[r²SCAN+rVV10] trigonal In₂MoO₆ (P321), (101̄1) facet: E_surf = 1.14 J/m2
[r2SCAN] cubic Co₄HfMn (F4̄3m), (211) facet: E_surf = 2.58 J/m2
[r2SCAN] monoclinic In₂S₃SeZn (P2/m), (001) facet: E_surf = 0.04 J/m2
[r²SCAN+rVV10] rhombohedral CdGaSSb (R3m), (011̄5) facet (remark: may be polar): E_surf = 0.77 J/m2
[r2SCAN] Co2FeAl (Fm-3m), (331) surface: E_surf = 2.79 J/m2
[r2SCAN] monoclinic Ba₂LaO₆Ta (C2/m), (111̄) facet: E_surf = 0.93 J/m2
[r²SCAN+rVV10] monoclinic Pd₃Te₄ (C2/m), (100) facet: E_surf = 0.46 J/m2
[r²SCAN+rVV10] B2 cobalt aluminide (Pm3̄m), (111) facet: E_surf = 2.86 J/m2
[r²SCAN+rVV10] tetragonal As₂HgSn (I4̄2d), (110) facet: E_surf = 0.59 J/m2
[r2SCAN] SbAs3Te6 (Cm), (010) surface: E_surf = 0.35 J/m2
[r²SCAN+rVV10] beta1-trinickel silicide, (110) facet, spin-paired calculation: E_surf = 2.90 J/m2
[r2SCAN] orthorhombic Cs₂Te₃ (Cmc2₁), (001) facet: E_surf = 0.14 J/m2
[r2SCAN] cubic CSc₃Tl (Pm3̄m), (110) facet: E_surf = 1.82 J/m2
[r2SCAN] tetragonal Rh₄SbZn₃ (I4/mmm), (114) facet: E_surf = 1.57 J/m2
[r²SCAN+rVV10] orthorhombic In₂PbSe₂Te₂ (Cccm), (010) facet: E_surf = 0.31 J/m2
[r2SCAN] Ag2MgGeO4 (I-4), (101) surface (remark: may be polar): E_surf = 0.95 J/m2
[r2SCAN] cubic NdB₆ (neodymium hexaboride) (Pm3̄m), (211) facet: E_surf = 2.05 J/m2
[r2SCAN] SrAl2As2O7 (R-3c), (01-18) surface: E_surf = 0.96 J/m2
[r2SCAN] hexagonal dinickel phosphide, (112̄1) facet, spin-paired calculation: E_surf = 1.06 J/m2
[r²SCAN+rVV10] tetragonal In₂S₂Te (I4₁md), (110) facet: E_surf = 0.49 J/m2
[r2SCAN] monoclinic S₄SiSr₂ (P2₁/m), (011) facet: E_surf = 0.33 J/m2
[r2SCAN] half-Heusler CuMgSn, (110) facet: E_surf = 1.00 J/m2
[PBEsol] orthorhombic AsHS₂ (Pna2₁), (430) facet: E_surf = 0.11 J/m2
[r2SCAN] BaInGeF (P3m1), (11-20) surface: E_surf = 0.75 J/m2
[r2SCAN] orthorhombic O₃PtSr (Cmcm), (011) facet: E_surf = 1.48 J/m2
[r2SCAN] tetragonal Mo₃Nb₄Ti (P4/mmm), (111) facet: E_surf = 2.56 J/m2
[r2SCAN] cubic BeCd₃Te₄ (P4̄3m), (110) facet: E_surf = 0.28 J/m2
[r2SCAN] monoclinic Tl₂Te₃ (dithallium tritelluride) (C2/c), (101̄) facet: E_surf = 0.16 J/m2
[r2SCAN] Sr3CaO4 (Imm2), (101) surface: E_surf = 0.69 J/m2
[r2SCAN] monoclinic Ba₂O₆SrU (P2₁/c), (111̄) facet: E_surf = 0.86 J/m2
[PBEsol] tetragonal InTe (indium monotelluride) (I4/mcm), (321) facet: E_surf = 0.27 J/m2
[r2SCAN] orthorhombic B₄NbSm (Cmmm), (221) facet: E_surf = 2.19 J/m2